neighbouring Co_Mo + O_S defect pair in a free-standing 2H-MoS2 monolayer by HSE06 (remark: such sites, shapes and spins missed their lab check) -> QB(Co) at q = 0 0.96 e, O–Mo bond length to the nearest neighbor (q = 0) 1.98 Å, QB(O) at q = 0 -1.07 e, net magnetic moment from spin at q = -1 4 Bohr magnetons, Co–O bond length to the nearest neighbor (q = -1) 2.15 Å, QB(Co) at q = -1 1.00 e